Calculated properties

With GGA-PBEsol, we obtain for cubic MoTa (110) in Pm3̄m (t_film = 9.0 Å) a work function of 4.67 eV.
With SCAN, we obtain for tetragonal AlRuTi₂ (110) in P4/mmm (t_film = 8.8 Å) a work function of 4.61 eV.
Calculations on the (100) surface of InBi in P4/nmm (5.0 Å film) with PW91 yield a work function of 4.05 eV.
With GGA-PBE, we obtain for tetragonal AsNb (110) in I4₁md (t_film = 7.3 Å) a work function of 4.01 eV.
With optB88-vdW, we obtain for a sheet of ScSbSTe2 in R3m (3 layers) (remark: doubtful) a work function of 3.36 eV.
With GGA-PBEsol, we obtain for orthorhombic C₅HfTa₂V₂ (010) in Imm2 (t_film = 6.6 Å) a work function of 3.81 eV.
With r2SCAN meta-GGA, we obtain for the (100) surface of ReCoB in Pnma (11.1 Å film) a work function of 5.33 eV.
Calculations on tetragonal Ni₂P₂Th (100) in P4/nmm (t_film = 8.1 Å) with r2SCAN meta-GGA yield a work function of 4.00 eV.